Computed values

Task: estimate the PBEsol+D3 result for B2AsSb (R3m) (+0.8% biaxial strain in the (0001) plane).
Answer: computed smallest direct gap 1.399 eV

Task: estimate the HISS result for InCl2Br (C2/m) (+1.5% shear strain between [010] and [001]).
Answer: computed smallest direct gap 5.149 eV

Task: estimate the HSE06 result for Ga3InP2Sb2 (P-4m2) (-3% biaxial strain parallel to (001)).
Answer: computed smallest direct gap 0.794 eV, energy relative to the unstrained cell 16.20 meV/atom and mean in-plane stress, positive in tension -3.475 GPa

Q: What does HSE06+D3 give for SbSBr (C2/m) (at 8 GPa)?
A: The computed smallest direct gap is 2.045 eV.
In experiments on SbSBr (Pnma) at ambient pressure, the optical gap is 2.2 eV (approximate, light absorption).

Task: estimate the r2SCAN result for InB3N4 (Cm) (+1% biaxial strain parallel to (001)).
Answer: computed smallest direct gap 1.098 eV

Task: estimate the DD-PBE0+SOC result for CaMgSe2 (R3m).
Answer: computed smallest direct gap 4.049 eV

Task: estimate the HSE06 result for AgSr2LiAs2 (P-6m2).
Answer: computed smallest direct gap 0.977 eV and hole mass (harmonic mean over directions) 0.135 m_e

Q: What does r2SCAN give for AlGa2BAs4 (I-42m)?
A: The computed smallest direct gap is 1.379 eV.